DFT results

According to r2SCAN+U, the manganese indium oxide Mn2InO5 (Pbam) has a K_0 of 159 GPa.